Simulation summary

surface decomposition of SiF3* to SiF2* + F* on the Si termination of tetragonal-phase WSi2(112) | rev-vdW-DF2 (remark: the saddle has no imaginary mode on a rigid slab) | breaking Si-F bond distance at the TS: 1.70 angstrom | net Bader charge of the adsorbate at the transition state: -0.42 e | ZPE correction to Ea,fwd: -0.02 eV
non-crystalline Ta2O5 with 4.7 surface OH groups per square nanometer, reaction [C5H7O2]* + HfCl4 → Cl* + [C5H7O2]HfCl3* at a full inhibitor layer of acetylacetone (enol) (bound by Hacac + OH* → C5H7O2* + H2O; 3.1 per nm²), lateral cell area: 1.27 nm² | r2SCAN+rVV10 (remark: not checked against measurements; from a constrained structure, not a true saddle; one patch of a glass that a learned potential made; the slab has a lower form; the top may be a constrained point on the way into the layer) | transition-state energy relative to the separated reactants: -0.69 eV